Within r²SCAN, Fe$_{5}$Ni$_{7}$ (No. 12) is found to have a modulus of rigidity of 74.5 GPa, a tensile modulus of 198 GPa, a Poisson ratio of 0.33, a density of 8.59 g/cc, a bulk modulus B of 194 GPa and an A^U of 0.92.
Cu$_{3}$CoS$_{4}$ (No. 121) was studied in r²SCAN, where its modulus of rigidity equals 21.8 GPa, its tensile modulus equals 60.5 GPa, its Poisson ratio equals 0.38, its density equals 4.58 g/cc, its bulk modulus B equals 87.6 GPa and its A^U equals 0.78.
CrHf$_{3}$Se$_{6}$ (No. 148) was studied in r²SCAN, where its modulus of rigidity equals 35.2 GPa, its tensile modulus equals 84.9 GPa, its Poisson ratio equals 0.21, its density equals 7.62 g/cc, its bulk modulus B equals 46.1 GPa and its A^U equals 0.56.
Pd8Ga (I4/mmm) was studied in r²SCAN, where its modulus of rigidity equals 43.5 GPa, its tensile modulus equals 121 GPa, its Poisson ratio equals 0.39, its density equals 11.5 g/cc, its bulk modulus B equals 183 GPa and its A^U equals 2.2.
Ba$_{2}$CaGa$_{2}$P$_{4}$ (No. 12) was studied in r2SCAN+rVV10, where its modulus of rigidity equals 30.6 GPa, its tensile modulus equals 76.6 GPa, its Poisson ratio equals 0.25, its density equals 4.31 g/cc, its bulk modulus B equals 50.9 GPa and its A^U equals 0.29.
Within r²SCAN, La$_{2}$MgPt$_{3}$Ga$_{4}$ (No. 115) is found to have a modulus of rigidity of 32.2 GPa, a tensile modulus of 87.9 GPa, a Poisson ratio of 0.36, a density of 9.64 g/cc, a bulk modulus B of 108 GPa and an A^U of 0.62.
Nb3Zn (Pm-3n) was studied in r²SCAN, where its modulus of rigidity equals 55.1 GPa, its tensile modulus equals 149 GPa, its Poisson ratio equals 0.35, its density equals 8.37 g/cc, its bulk modulus B equals 167 GPa and its A^U equals 1.2.
Bi$_{4}$I (No. 12) was studied in r2SCAN+rVV10, where its modulus of rigidity equals 11.5 GPa, its tensile modulus equals 30.6 GPa, its Poisson ratio equals 0.33, its density equals 8.59 g/cc, its bulk modulus B equals 29.2 GPa and its A^U equals 0.87.